1. B2 Hf1 O5 [P4/nbm]: DFT (r2SCAN) ΔEf -3.03 eV/atom
2. Sb2 Se2 Te1 [R3m], temperature: 600, bands: hse06, carriers: electrons, doping: 19: r2SCAN's bands fitted to HSE06's (with spin-orbit coupling) band gap used in the calculation (HSE06 with spin-orbit coupling) 0.32 eV
3. Al1 Li1 O6 Si2 [C2/c]: DFT (r2SCAN) theoretical band-gap energy 6.46 eV
4. GaO (gallium monoxide) [I4/mmm]: DFT (r2SCAN) mass density 5.22 g/cc, formation energy with respect to competing phases 85 meV/atom
5. Cu4 S5 Se1 Si2 [P1]: DFT (r2SCAN) average volume per atom 18.0 Å³/atom
6. Mg4MnO5 [I4/m]: r2SCAN+U bulk modulus 164 GPa
7. TmY7Ac8O24 [P1]: DFT (r2SCAN) bulk modulus 131 GPa
8. Co5 Hf4 Na1 Sb4 Te2 Ti1 [P3m1]: DFT (r2SCAN) theoretical min. direct gap 0.46 eV
9. B2 S1 Sc2 [P-6m2]: DFT (r2SCAN) net spin moment 0.00 μB per atom
10. bismuthinite (bismuth sulfide): r2SCAN+D4 mass density 6.75 g/cc, formation energy with respect to competing phases -83 meV/atom; vs measured: density 6.8 g/cm³ (bismuthinite)
11. Ag2 Al1 B1 Se4 [I-4]: a model fitted to full electron-phonon transport (PBEsol, on bands fitted to HSE06's) peak directionally averaged thermoelectric power factor for electrons, predicted by a model fit to full matrix elements 7.4 μW/(cm K²)
12. C1 In1 Te1 [P-6m2], temperature: 300: r2SCAN+rVV10 proportion of heat-carrying phonon scattering due to four-phonon interactions in an r2SCAN BTE calculation at 300 K 6.0 %, mean free path above which phonons carry half of the heat at 300 K (Boltzmann transport, r²SCAN) 155.8 nm